Computed values

* Li5Cu12Al12 (I-43m, no. 217), wavelength: 1240, thickness: 10: r2SCAN, for the best-conducting or the mean polarisation energy of the first plasmon for the polarisation of highest conductivity or averaged over polarisations 14.68 eV
* MgPtSi (Pnma, no. 62): r2SCAN, for the best-conducting or the mean polarisation (remark: above a zero of ε1 at 3.73 eV that is too damped to count) energy of the first plasmon for the polarisation of highest conductivity or averaged over polarisations 19.23 eV
* Ca3Sc2S5 (C2/m, no. 12): r2SCAN, for the best-conducting or the mean polarisation energy of the first plasmon for the polarisation of highest conductivity or averaged over polarisations 1.78 eV
* ScWC2 (P63/mmc, no. 194), wavelength: 633, thickness: 10: r2SCAN, for the best-conducting or the mean polarisation (remark: above a zero of ε1 at 1.06 eV that is too damped to count) energy of the first plasmon for the polarisation of highest conductivity or averaged over polarisations 17.12 eV
* Ho2PdGe6 (Amm2, no. 38): r2SCAN, for the best-conducting or the mean polarisation energy of the first plasmon for the polarisation of highest conductivity or averaged over polarisations 15.76 eV
* CaN4 (Pnma, no. 62), wavelength: 532, thickness: 10: PBEsol, for the best-conducting or the mean polarisation energy of the first plasmon for the polarisation of highest conductivity or averaged over polarisations 3.40 eV
* LiSrO (P4/nmm, no. 129), wavelength: 633, thickness: 10: PBEsol, for the best-conducting or the mean polarisation energy of the first plasmon for the polarisation of highest conductivity or averaged over polarisations 1.92 eV
* MoO2 (molybdenum(IV) oxide) (I41/a, no. 88): r2SCAN, for the best-conducting or the mean polarisation (remark: above a zero of ε1 at 0.55 eV that is too damped to count) energy of the first plasmon for the polarisation of highest conductivity or averaged over polarisations 11.17 eV
* NaWN2 (P63/mmc): r2SCAN, for the best-conducting or the mean polarisation energy of the first plasmon for the polarisation of highest conductivity or averaged over polarisations 1.26 eV
* MgIn (I41/a): r2SCAN, for the best-conducting or the mean polarisation energy of the first plasmon for the polarisation of highest conductivity or averaged over polarisations 11.47 eV
* Na3Mo4O12 (Im-3, no. 204): r2SCAN, for the best-conducting or the mean polarisation energy of the first plasmon for the polarisation of highest conductivity or averaged over polarisations 2.01 eV
* Rh2Ir (Cmcm): r2SCAN, for the best-conducting or the mean polarisation energy of the first plasmon for the polarisation of highest conductivity or averaged over polarisations 9.29 eV